First-principles data

Compound & Symmetry & Theory & Remark & ΔH$_f$ [eV per atom] \\
\hline
CrW$_5$B$_8$ & #5 & BEEF-vdW & doubtful: it includes the strain energy of another functional's geometry & -0.28 \\
Nb$_2$W$_3$Mo$_4$ & #164 & vdW-DF3-opt2 & doubtful: it includes the strain energy of another functional's geometry & -0.09 \\
Fe$_3$Pd$_5$ & #65 & PET-OMat-S (machine-learned potential) & - & -0.08 \\
Fe2CoNi4 & I4/mmm & r2SCAN & - & -0.02 \\